Q: What does BLYP give for zinc cadmium bismuth oxide (ZnCdBi4O12) (Pm) (remark: doubtful: it includes the strain energy of another functional's geometry)?
A: The mixing energy relative to ZnBi2O6 and CdBi2O6 in the Pmn21 structure is 6.050 meV/atom.